{"formula": "Ir2Pt3", "sg": "R-3m", "xc": "PBEsol", "density of states N(E) averaged over approximately EF ± 0.2 eV [states/eV per atom]": 1.264}
{"formula": "NbSnTe4", "case": "sheet", "xc": "PET-OMat-S (machine-learned potential)", "formation enthalpy [eV atom⁻¹]": -0.17}
{"formula": "FeTaTe2", "sg": "P3m1", "case": "up-up-down spin configuration", "xc": "rVV10", "maximum local spin moment [Bohr magnetons]": 0.948, "energy relative to the FM-initialized state [meV per Fe atom]": -13.12}
{"formula": "InNiPdSb", "sg": "P4mm", "xc": "r2SCAN", "atomic volume [A^3/atom]": 18.1}